First-principles data

[SOGGA11] Ba6Se3S2 (C2, no. 5): V/N = 39 Å3/atom
[SevenNet-0 (machine-learned potential)] SrCuScN (P4/nmm, no. 129): V/N = 20 Å3/atom
[rVV10] ordered V2NbMo0.5W0.5Te8 (Amm2, no. 38): V/N = 27 Å3/atom
[PBEsol] Sr2IrN2 (I4/mmm, no. 139): V/N = 18 Å3/atom